DFT results

With PBEsol (partly with r2SCAN force constants) + T-matrix and Boltzmann transport, we obtain for a Sn-on-As substitution in AsIn (charge +1, 2 unpaired electrons, no free-carrier scattering, 1e20 defects/cm³) (remark: the same calculation in r2SCAN missed its lab check on dopants that give free carriers; the defect's scattering is probably a little low; leaves out scattering by the defect's spin or reorientation; rough, as its electronic state depends on the k-points; the host's gap nearly or wholly closes in this functional) a loss of lattice thermal conductivity (LTC) at 300 K of 46 % and a defect contribution to the thermal resistivity at 300 K of 42 m K/kW.
Calculations on Ge on Al's site in AlSb [F-43m] (charge -1, Ge relaxed off the site, like an interstitial beside a vacancy, no free-carrier scattering, 1e20 defects/cm³) with PBEsol (partly with r2SCAN force constants) + T-matrix and Boltzmann transport (remark: the same calculation in r2SCAN missed its lab check on dopants that give free carriers; the defect's scattering is probably a little low; from a small supercell, whose images affect the defect strongly) yield a loss of lattice thermal conductivity (LTC) at 300 K of 63 % and a defect contribution to the thermal resistivity at 300 K of 41 m K/kW.
Calculations on interstitial Pt in 3C-SiC [F-43m] (charge +2, no free-carrier scattering, 1e20 defects/cm³) with HSE06 (partly with r2SCAN force constants) + T-matrix and Boltzmann transport (remark: the same calculation in r2SCAN missed its lab check on dopants that give free carriers; the defect's scattering is probably a little low; may not be converged in the phonon mesh; from a small supercell, whose images affect the defect strongly) yield a loss of lattice thermal conductivity (LTC) at 300 K of 76 % and a defect contribution to the thermal resistivity at 300 K of 5.9 m K/kW.
With HSE06 (partly with r2SCAN force constants) + T-matrix and Boltzmann transport, we obtain for Au in an interstitial position in AsGa (charge +1, no free-carrier scattering, 1e20 defects/cm³) (remark: the same calculation in r2SCAN missed its lab check on dopants that give free carriers; the defect's scattering is probably a little low; rough, as an atom is too loosely held to be harmonic) a loss of lattice thermal conductivity (LTC) at 300 K of 62 % and a defect contribution to the thermal resistivity at 300 K of 36 m K/kW.
Calculations on a Co-on-Zn substitution in OZn (charge +1, 4 unpaired electrons, no free-carrier scattering, 1e20 defects/cm³, averaged over directions) with r2SCAN + T-matrix and Boltzmann transport (remark: this method missed its lab check on dopants that give free carriers; the defect's scattering is probably a little low; leaves out scattering by the defect's spin or reorientation; the change in the bonds probably reaches beyond the atoms calculated) yield a loss of lattice thermal conductivity (LTC) at 300 K of 9.1 % and a defect contribution to the thermal resistivity at 300 K of 2.1 m K/kW.
With r2SCAN + T-matrix and Boltzmann transport, we obtain for Al in an interstitial position in GaN (charge +1, no free-carrier scattering, 1e20 defects/cm³, averaged over directions) (remark: this method missed its lab check on dopants that give free carriers; the defect's scattering is probably a little low) a loss of lattice thermal conductivity (LTC) at 300 K of 65 % and a defect contribution to the thermal resistivity at 300 K of 7.6 m K/kW.
With HSE06 (partly with r2SCAN force constants) + T-matrix and Boltzmann transport, we obtain for an As-on-Al substitution in AlN (charge -1, 1 unpaired electron, no free-carrier scattering, 1e20 defects/cm³, averaged over directions) (remark: the same calculation in r2SCAN missed its lab check on dopants that give free carriers; the defect's scattering is probably a little low; leaves out scattering by the defect's spin or reorientation; from a small supercell, whose images affect the defect strongly) a loss of lattice thermal conductivity (LTC) at 300 K of 69 % and a defect contribution to the thermal resistivity at 300 K of 6.6 m K/kW.
Calculations on P on N's site in beta-Si3N4 [P63/m] (6h N site, charge -2, P relaxed off the site, no free-carrier scattering, 1e20 defects/cm³, averaged over directions) with PBEsol (partly with r2SCAN force constants) + T-matrix and Boltzmann transport (remark: the same calculation in r2SCAN missed its lab check on dopants that give free carriers; the defect's scattering is probably a little low; this method makes the pure crystal's conductivity far too high; a defect's relative effect may be much too large) yield a loss of lattice thermal conductivity (LTC) at 300 K of 59 %.
Calculations on a Sn-on-Te substitution in TeZn (charge -2, no free-carrier scattering, 1e20 defects/cm³) with r2SCAN + T-matrix and Boltzmann transport (remark: this method missed its lab check on dopants that give free carriers; the defect's scattering is probably a little low; the change in the bonds probably reaches beyond the atoms calculated) yield a loss of lattice thermal conductivity (LTC) at 300 K of 24 % and a defect contribution to the thermal resistivity at 300 K of 18 m K/kW.
Calculations on As in an interstitial position in beta-Ga2O3 (charge +5, no free-carrier scattering, 1e20 defects/cm³, averaged over directions) with PBEsol (partly with r2SCAN force constants) + T-matrix and Boltzmann transport (remark: the same calculation in r2SCAN missed its lab check on dopants that give free carriers; the defect's scattering is probably a little low; probably a little high, from the phonon mesh) yield a loss of lattice thermal conductivity (LTC) at 300 K of 39 % and a defect contribution to the thermal resistivity at 300 K of 38 m K/kW.
Calculations on W in an interstitial position in c-AsB (neutral, 1e20 defects/cm³) with HSE06 (partly with r2SCAN force constants) + T-matrix and Boltzmann transport (remark: the same calculation in r2SCAN missed its lab check; from a small supercell, whose images affect the defect strongly) yield a loss of lattice thermal conductivity (LTC) at 300 K of 95 % and a defect contribution to the thermal resistivity at 300 K of 13 m K/kW.
Calculations on a Co-on-Zn substitution in GaInO4Zn [R3m, rhombohedral] (ordered model, neutral, 3 unpaired electrons, 1e20 defects/cm³, averaged over directions) with r2SCAN + T-matrix and Boltzmann transport (remark: this method missed its lab check; leaves out scattering by the defect's spin or reorientation; the real, disordered material conducts heat much less well; probably a little high, from the phonon mesh) yield a loss of lattice thermal conductivity (LTC) at 300 K of 0.93 % and a defect contribution to the thermal resistivity at 300 K of 0.39 m K/kW.
Calculations on Fe in an interstitial position in α-Al2O3 (neutral, 2 unpaired electrons, 1e20 defects/cm³, averaged over directions) with r2SCAN + T-matrix and Boltzmann transport (remark: this method missed its lab check; leaves out scattering by the defect's spin or reorientation; may not be converged in the phonon mesh) yield a loss of lattice thermal conductivity (LTC) at 300 K of 34 % and a defect contribution to the thermal resistivity at 300 K of 13 m K/kW.
With r2SCAN + T-matrix and Boltzmann transport, we obtain for W on C's site in C [Fd-3m] (charge -1, 1 unpaired electron, no free-carrier scattering, 1e20 defects/cm³) (remark: this method missed its lab check on dopants that give free carriers; leaves out scattering by the defect's spin or reorientation; rough, as its electronic state depends on the k-points; the force constants are rough) a loss of lattice thermal conductivity (LTC) at 300 K of 84 % and a defect contribution to the thermal resistivity at 300 K of 2.3 m K/kW.
Calculations on W in an interstitial position in zinc blende BP (neutral, 1e20 defects/cm³) with r2SCAN + T-matrix and Boltzmann transport (remark: this method missed its lab check; rough, as a distortion around the defect is nearly unstable; its structure depends on the supercell's size) yield a loss of lattice thermal conductivity (LTC) at 300 K of 86 % and a defect contribution to the thermal resistivity at 300 K of 13 m K/kW.
Calculations on a substitutional S atom in Si (neutral, 1e20 defects/cm³) with HSE06 (partly with r2SCAN force constants) + T-matrix and Boltzmann transport (remark: the same calculation in r2SCAN missed its lab check; rough, as its electronic state depends on the k-points; the force constants are rough) yield a loss of lattice thermal conductivity (LTC) at 300 K of 65 % and a defect contribution to the thermal resistivity at 300 K of 11 m K/kW.